Computed values

[r2SCAN] tetragonal Ba2Zn7Al in No. 115: rigidity modulus = 13.0 GPa, Young's modulus = 35.6 GPa, Poisson ratio = 0.37, volumetric mass density = 5.70 g/cm^3, inverse volume compressibility = 44.3 GPa, universal elastic anisotropy (A_U) = 15